First-principles data

crystal, symmetry, functional, remark, bulk over shear modulus, longitudinal sound speed [km/s], transverse sound speed [km/s], mean sound speed [km/s], Debye temperature [K], minimum lattice thermal conductivity [W/(m K)]
GdOsB₄, Pbam, r2SCAN, "metallic, and in good metals electrons carry most of the heat", 1.24, 6.90, 4.30, 4.74, 647, 1.8
CsDyZnTe3, Cmcm, r²SCAN+rVV10, -, 1.55, 2.73, 1.61, 1.78, 161, 0.31